At the r²SCAN level, an O atom (bonded to 2 In and 1 Ga; 2.71 Å from the defect) at interstitial H (charge -1; as H on metal; nearest metals In at 1.8 Å, In at 2.0 Å, Ga at 2.8 Å, In at 3.0 Å and In at 3.6 Å) in amorphous In-Ga oxide (In:Ga = 1:2) (remark: not checked against measurements; a learned potential made the glass; usually not the lowest form at this charge; includes a lasting rearrangement of the glass; without the cell's charged background, about 0.2 eV higher per unit of positive charge; with the core hole its sign may differ) shows an initial-state O 1s binding-energy shift (relative to its element's mean in the defect-free film) of -0.30 eV and an initial-state O 1s binding-energy shift (relative to the same atom without the defect) of 0.04 eV.
At the r²SCAN level, an O atom (bonded to 1 Ga and 2 Zn; 2.49 Å from the defect) at an O vacancy holding two H (charge +2; as one H on metal and a hydroxyl; the missing O was bonded to 2 In, 1 Ga and 1 Zn; nearest metals In at 2.0 Å, Zn at 2.1 Å, Ga at 2.3 Å, In at 2.8 Å and Zn at 3.2 Å) in amorphous InGaZnO4 (remark: such values missed their lab check; a learned potential made the glass) shows a quadrupole coupling C_Q of ¹⁷O of 5.69 MHz and a field-gradient asymmetry η of 0.17.
According to r²SCAN, a Ga atom (bonded to 5 O; to 4 O without the defect; 3.06 Å from the defect) at an O vacancy holding two H (charge +2; as one H on metal and a hydroxyl; the missing O was bonded to 3 In and 1 Zn; nearest metals In at 2.0 Å, Zn at 2.1 Å, In at 2.3 Å, In at 2.7 Å and Ga at 3.1 Å) in amorphous mixed oxide of indium, gallium and zinc in the atomic proportions 4:2:3 (remark: not checked against measurements; a learned potential made the glass; without the cell's charged background, about 0.2 eV higher per unit of positive charge; with the core hole its sign may differ) has an initial-state Ga 1s binding-energy shift (relative to its element's mean in the defect-free film) of 0.06 eV and an initial-state Ga 1s binding-energy shift (relative to the same atom without the defect) of 0.06 eV.
At the HSE06 + transition-state theory with r²SCAN prefactors level, an O vacancy holding two H in amorphous In-Ga-Zn oxide (In:Ga:Zn = 1:2:1) (mean over sites) (remark: a learned potential made the glass; not checked against measurements) shows a log10 of the lowest-barrier hop's rate per second (charge 0, from two H on metals to one H on metal and a hydroxyl, at 100 °C) of -1.6, a log10 of the lowest-barrier hop's rate per second (charge 0, from two H on metals to one H on metal and a hydroxyl, at 250 °C) of 2.5 and a log10 of the lowest-barrier hop's rate per second (charge 0, from two H on metals to one H on metal and a hydroxyl, at 400 °C) of 4.8.